At the DD-r2SCAN level, Os_i in elemental silicon-I (total magnetic moment 1 μB for q = +1 and 2 μB for q = 0) (remark: such values missed their lab check) shows an emission FWHM at 0 K for electron capture in charge state +1 of 0.05 eV and an emission linewidth at 0 K for hole capture by the 0 charge state of 0.05 eV.
According to r2SCAN, Sb_Al in corundum (aluminum(III) oxide) (total magnetic moment 1 μB for q = +1 and 0 μB for q = 0) (remark: one charge is never the lowest (negative U); such values missed their lab check) has an emission FWHM at 0 K for electron capture in charge state +1 of 0.74 eV and an emission linewidth at 0 K for hole capture by the 0 charge state of 0.67 eV.
According to DD-r2SCAN, Pt_Si in 4H-carborundum (h configuration on the Si sublattice, M(q = +1) = 1 μ_B, M(q = 0) = 2 μ_B) (remark: the spin is unsure; such values missed their lab check) has an emission FWHM at 0 K for electron capture in charge state +1 of 0.34 eV and an emission linewidth at 0 K for hole capture by the 0 charge state of 0.34 eV.
At the r2SCAN level, Os_Si in α-quartz silicon(IV) oxide (total magnetic moment 2 μB for q = -2 and 3 μB for q = -3) (remark: a lower electronic state was found; an unsure charge correction; such values missed their lab check) shows an emission linewidth at 0 K for hole capture by the -3 charge state of 0.58 eV.
According to HISS, Pd_Hf in baddeleyite-type hafnium(IV) oxide (total magnetic moment 0 μB for q = 0 and 1 μB for q = -1) (remark: such values missed their lab check) has an emission FWHM at 0 K for electron capture in charge state 0 of 0.64 eV.
At the DD-r2SCAN level, Se_O in InGaZnO4 (indium gallium zinc oxide) (P2/m) (ordered-cation cell, O site, neighbours 1 Ga + 3 In, d_avg = 2.15 Å, M = 1 μB (q = +1), M = 0 μB (q = 0), metastable at q = +1) (remark: one charge is never the lowest (negative U); such values missed their lab check) shows an emission FWHM at 0 K for electron capture in charge state +1 of 0.48 eV and an emission linewidth at 0 K for hole capture by the 0 charge state of 0.37 eV.
According to DD-r2SCAN, Ir_i in beta-trisilicon tetranitride (net magnetization 1 μB (q = -2), 0 μB (q = -3), metastable geometry for q = -2) (remark: one charge is never the lowest (negative U); such values missed their lab check) has an emission FWHM at 0 K for electron capture in charge state -2 of 0.55 eV and an emission linewidth at 0 K for hole capture by the -3 charge state of 0.50 eV.
According to r2SCAN, Ni_Ga in zinc-blende gallium monoarsenide (total magnetic moment 3 μB for q = 0 and 2 μB for q = -1) (remark: such values missed their lab check) has an emission FWHM at 0 K for electron capture in charge state 0 of 0.10 eV and an emission linewidth at 0 K for hole capture by the -1 charge state of 0.10 eV.
At the HISS level, Mn_Hf in HfZrO4 (hafnium zirconate) (Pc) (total magnetic moment 4 μB for q = -1 and 5 μB for q = -2) (remark: the host also self-traps holes; such values missed their lab check) shows an emission linewidth at 0 K for hole capture by the -2 charge state of 0.58 eV.
According to HSE06, Ta_Si in zinc-blende SiGe (chemically ordered alloy, total spin moment of 0 μ_B in the +1 charge state and 1 μ_B in the 0 charge state, with the +1 state in a metastable geometry) (remark: such values missed their lab check) has an emission FWHM at 0 K for electron capture in charge state +1 of 0.06 eV.
According to r2SCAN, Hg_Zr in monoclinic zirconium(IV) oxide (total magnetic moment 1 μB for q = -3 and 0 μB for q = -4) (remark: one charge is never the lowest (negative U); it has rearranged away from the named sites; the host also self-traps holes; such values missed their lab check) has an emission linewidth at 0 K for hole capture by the -4 charge state of 0.44 eV.
At the DD-r2SCAN level, the V_N–Sn_Ga center in wurtzite gallium mononitride (P63mc) (total magnetic moment 1 μB for q = +1 and 0 μB for q = 0) (remark: a lower electronic state was found; such values missed their lab check) shows an emission linewidth at 0 K for hole capture by the 0 charge state of 0.38 eV.